Compound  Space group  System  Functional  Result
CoSi$_2$  -  B step (close-packed, with a triangular microfacet) on the (111) surface, CaF2-type, no reconstruction, vicinal (331) with 7.6 Å wide terraces ending in a complete Si-Co-Si trilayer, step one trilayer high, 2nd-lowest-energy edge (PBEsol, mid-range μ), minimum edge CN = 4 on Si, +1 Si per period vs. bulk plus terraces  PBEsol  reduction in step energy per period due to relaxation 0 meV; total coordination deficit per step period relative to the terraces (r$_{cut}$ = 2.76 Å) 3.33; periodicity L along the step direction 3.76 Å; height of the surface step 3.07 Å
TiN  Fm$\bar{3}$m, cubic  A step (close-packed, with a square microfacet) on the N-ended (111) surface, single-height step on vicinal (223) with 12.0 Å wide terraces, no reconstruction, PBEsol lowest-energy edge at midpoint chemical potentials, minimum coordination number 3 at N, N-deficient by 0.33 atoms per repeat unit with respect to the bulk and terraces  PBEsol  reduction in step energy per period due to relaxation -1139 meV; total coordination deficit per step period relative to the terraces (r$_{cut}$ = 2.53 Å) 0.0; periodicity L along the step direction 2.98 Å; height of the surface step 2.43 Å
RuAl  Pm$\bar{3}$m, cubic  step along [001] on the (110) surface, (320) vicinal, 10.5 Å terraces, step height 1 layer, no reconstruction, 2nd-lowest-energy edge termination (PBEsol, midpoint μ), min. CN = 8 at Ru, Al deficit 0.5 atoms/period vs bulk + terraces  PBEsol  reduction in step energy per period due to relaxation 201 meV; total coordination deficit per step period relative to the terraces (r$_{cut}$ = 3.09 Å) 2; periodicity L along the step direction 2.98 Å; height of the surface step 2.11 Å
Cu  Fm$\bar{3}$m, cubic  step along [1-12] on the (110) surface, vicinal model: unreconstructed (7 5 $\bar{1}$), single-height steps, terrace width = 6.2 Å  PBEsol  reduction in step energy per period due to relaxation 15 meV; total coordination deficit per step period relative to the terraces (r$_{cut}$ = 3.03 Å) 1; periodicity L along the step direction 4.37 Å; height of the surface step 1.26 Å
NiSi$_2$  -  B step (close-packed, with a triangular microfacet) on the (111) surface, fluorite structure, unreconstructed, terrace ending in a whole Si-Ni-Si layer, one layer high, from the vicinal (221) surface with terraces 11.0 Å wide, second lowest-energy edge termination in PBEsol at midway chemical potentials, whose least coordinated atom is Ni with 4 neighbours, with 1 fewer Si atom per period than the crystal and its terraces would have  PBEsol  reduction in step energy per period due to relaxation 306 meV; total coordination deficit per step period relative to the terraces (r$_{cut}$ = 2.80 Å) 3.33; periodicity L along the step direction 3.81 Å; height of the surface step 3.11 Å
MoSi$_2$  -  step along [1-10] on the (110) surface, C11b structure, unreconstructed, one layer high, from the vicinal (1 1 -1) surface with terraces 7.8 Å wide, lowest-energy edge termination in PBEsol at midway chemical potentials, whose least coordinated atom is Si with 5 neighbours, with 1 more Si atom per period than the crystal and its terraces would have  PBEsol  reduction in step energy per period due to relaxation 117 meV; total coordination deficit per step period relative to the terraces (r$_{cut}$ = 3.13 Å) 4; periodicity L along the step direction 4.51 Å; height of the surface step 2.26 Å
Al  Fm$\bar{3}$m, cubic  open step along [11-2] on the (111) surface, vicinal model: unreconstructed (354), single-height steps, terrace width = 11.4 Å  PBEsol  reduction in step energy per period due to relaxation 77 meV; total coordination deficit per step period relative to the terraces (r$_{cut}$ = 3.41 Å) 4; periodicity L along the step direction 4.92 Å; height of the surface step 2.32 Å
NiAl  Pm$\bar{3}$m, cubic  step along [011] on the Al-ended (100) surface, unreconstructed, one layer high, from the vicinal (3 -1 1) surface with terraces 6.1 Å wide, second lowest-energy edge termination in PBEsol at midway chemical potentials, whose least coordinated atom is Al with 6 neighbours, stoichiometric  PBEsol  reduction in step energy per period due to relaxation 127 meV; total coordination deficit per step period relative to the terraces (r$_{cut}$ = 2.98 Å) 6; periodicity L along the step direction 4.05 Å; height of the surface step 2.86 Å
Co  P63/mmc  close-packed steps (A and B in turn) on the (0001) surface, unreconstructed, one layer high, from the vicinal (01-16) surface with terraces 6.4 Å wide, mean of two alternating steps  PBEsol  reduction in step energy per period due to relaxation 39 meV; total coordination deficit per step period relative to the terraces (r$_{cut}$ = 2.92 Å) 2; periodicity L along the step direction 2.45 Å; height of the surface step 1.98 Å
Al$_3$Sc  -  B step (close-packed, with a triangular microfacet) on the (111) surface, L12 structure, unreconstructed, one layer high, from the vicinal (332) surface with terraces 13.3 Å wide, lowest-energy edge termination in PBEsol at midway chemical potentials, whose least coordinated atom is Al with 7 neighbours, with 0.33 fewer Sc atoms per period than the crystal and its terraces would have  PBEsol  reduction in step energy per period due to relaxation 136 meV; total coordination deficit per step period relative to the terraces (r$_{cut}$ = 3.46 Å) 4; periodicity L along the step direction 5.76 Å; height of the surface step 2.35 Å
Rh  Fm$\bar{3}$m, cubic  open step along [11-2] on the (111) surface, vicinal model: unreconstructed (465), single-height steps, terrace width = 13.3 Å  PBEsol  reduction in step energy per period due to relaxation 146 meV; total coordination deficit per step period relative to the terraces (r$_{cut}$ = 3.20 Å) 4; periodicity L along the step direction 4.62 Å; height of the surface step 2.18 Å
Mo  Im-3m  step along [0-11] (that of faces tilted towards (100)) on the (211) surface, unreconstructed, one layer high, from the vicinal (311) surface with terraces 7.2 Å wide  PBEsol  reduction in step energy per period due to relaxation 66 meV; total coordination deficit per step period relative to the terraces (r$_{cut}$ = 3.25 Å) 0.67; periodicity L along the step direction 4.42 Å; height of the surface step 1.28 Å